DFT results

Within r2SCAN+rVV10 shifted to the HSE06 gap, C26H22Br2N2O4 [P-1] is found to have a refractive index in the long-wavelength limit of 1.80, an ε∞ of 3.25, a n at 589 nm of 1.85, a long-wavelength refractive-index anisotropy of 0.467, a refractive-index anisotropy at 589 nm of 0.527 and a νd of 22.
Within DFT-r2SCAN, CaNiPuS3 [Cmcm] is found to have a ρ × λ (worst axis) of 336 ×10⁻¹⁶ Ω m² and a charge-current spin polarization Pj of 100 %.
Within r2SCAN+U, Ca4MgNi3Si8O24 [C2] is found to have an energy above the convex hull of 0.0 meV atom⁻¹ and a ρ of 3.68 g cm⁻³.
Within r2SCAN+rVV10, Sn3AsTeSe [P21/m] is found to have a computed electronic band gap Eg with SOC included of 0.00 eV.
Pt3Se2 [R32] was studied in DFT-r2SCAN, where its volume per atom equals 18.8 Å3/atom.
K3SnIrCl8 [Pmn21] was studied in r2SCAN+rVV10, where its valence-band separation Ev1 − Ev2 equals 0.00 eV.
Ce2PtIn8 [P4/mmm] was studied in DFT-r2SCAN, where its volume per atom equals 24.7 Å3/atom.
Within DFT-r2SCAN, Sc6Bi3As2Te [C2/m] is found to have a volume per atom of 24.5 Å3/atom.